Simulation summary

We ran revPBE on Au2Ni3Sn2 [C2/m] (uniaxial [001] strain of +1.5%, laterally clamped) and found that its calculated electronic band gap is 0.00 eV.
When InGa2AlP4 [P-4m2] is calculated with PBE+D3(BJ), the calculated electronic band gap is 1.44 eV.
We ran DFT-r2SCAN on InGa3Al2N6 [Cm] (+2% biaxial strain in the (001) plane) and found that its calculated electronic band gap is 2.01 eV.
When CoSi2 [P-3m1] (under an applied pressure of 4 GPa) is calculated with DFT-PBEsol, the calculated electronic band gap is 0.00 eV.
We ran HSE03 on TiO2 [P42/nmc] (with the lattice vectors of ZrO2) and found that its calculated electronic band gap is 2.82 eV. When unstrained TiO2 (phase not stated) is measured, the band gap is 3.03 eV (0 K).
We ran WC on MgInAlO4 [R3m] (+1.5% uniaxial strain along [0001]) and found that its calculated electronic band gap is 2.47 eV.
When MnFePtPd [P4mm] (with the lattice vectors of MnFePtNi) is calculated with DFT-PBEsol, the calculated electronic band gap is 0.00 eV.
We ran DFT-PBE on NbW3Se8 [Imm2] (under an applied pressure of 4 GPa) and found that its calculated electronic band gap is 0.00 eV.
When ZrSiO4 [I-4m2] is calculated with GW (G₀W₀@PBE), the calculated electronic band gap is 5.40 eV. In the lab, ZrSiO4 (body-centred tetragonal, I41/amd) shows a band gap of 6.5 eV (approximate experimental value).
We ran RPBE on SiGe5N8 [Pm] (ε_biax = +1.6% in the (001) plane, all other strains zero) and found that its calculated electronic band gap is 2.34 eV.
When rhodochrosite (MnCO3) is calculated with DFT-PBEsol, the calculated electronic band gap is 2.16 eV.
We ran WC on YbSi [Cmcm] (+1.6% uniaxial strain along [100]) and found that its calculated electronic band gap is 0.00 eV.